compound & symmetry & system & functional & remark & result & expt. \\
\hline
(110)-oriented Ca3Pd2Ag surface & No. 123 & t_film = 7.5 Å & HISS & - & calculated VBM–CBM gap 0.00 eV & - \\
Ta2MoCrN4 & P-6m2 & (11-20) surface, 7.1 Å film & HSE & - & DOS near EF (about ±0.2 eV) 0.343 states/eV per atom & - \\
(101)-oriented Ta5Fe surface & No. 123 & t_film = 9.1 Å & r²SCAN & - & surface formation energy 2.87 J m⁻² & - \\
PuO2 & No. 225 & neutral vacancy on the O sublattice, 24-atom simulation cell & r²SCAN & doubtful & spin polarization around the Fermi energy 99.99 % & - \\
(11-20)-oriented Ba3SnN surface & No. 194 & t_film = 11.3 Å & rev-vdW-DF2 & - & calculated VBM–CBM gap 0.00 eV & - \\
Mo2Ir3Co3 & No. 187 & W atom occupying a Mo lattice site (site 1 of 2), 1 of 6 replaced & HSE & - & DOS near EF (about ±0.4 eV) 0.382 states/eV per atom; spin polarization around the Fermi energy -10.25 %; total magnetic moment per cell 15.01 μB; largest single-site spin moment (m_max) 2.014 μB & - \\
ZrTi2Pd4Sb4 & No. 121 & - & PET-MAD-S 1.6 (machine-learned potential) & - & Debye temperature ΘD from the average sound velocity 255.0 K & - \\
Ti2InN MAX phase & - & Ga atom occupying an In lattice site, 1 of 8 replaced & GGA-PBEsol & - & substitutional energy -0.37 eV & - \\
La2Ni2Ga & No. 65 & - & GGA-PBEsol & - & Debye temperature ΘD from the average sound velocity 221.9 K & - \\
half-Heusler NiMnSb & F-43m & Pd substituting for Ni, 1 in 8 & PET-OMat-S (machine-learned potential) & - & substitutional energy -0.08 eV & - \\
TiV5Sb2 & P-4m2 & neutral Sb-on-Ti antisite, 32-atom cell & HSE12s & - & DOS near EF (about ±0.4 eV) 0.502 states/eV per atom & - \\
Y2IrNi & No. 38 & - & GGA-PBEsol & - & transverse elastic wave velocity in the polycrystal 1.964 km s⁻¹; Debye temperature ΘD from the average sound velocity 241.4 K & - \\
K2VBr6 & No. 225 & - & r²SCAN+D3(BJ)-ATM & - & total magnetic moment per atom 0.11 μB per atom & - \\
(11-20)-oriented Co2AgAl surface & No. 187 & t_film = 6.7 Å & HSE & - & DOS near EF (about ±0.2 eV) 0.210 states/eV per atom; spin polarization around the Fermi energy 6.69 %; largest single-site spin moment (m_max) 2.008 μB & - \\
FeIr4Rh3 & C2/m & (010) surface, 5.4 Å film & r²SCAN & - & DOS near EF (about ±0.2 eV) 1.410 states/eV per atom; spin polarization around the Fermi energy -1.92 %; largest single-site spin moment (m_max) 3.416 μB & - \\
MoSi2 & No. 62 & - & PET-OMAD-S (machine-learned potential) & - & formation enthalpy -0.56 eV/atom & MoSi2 (I4/mmm): formation enthalpy -31 kcal/mol (298 K) \\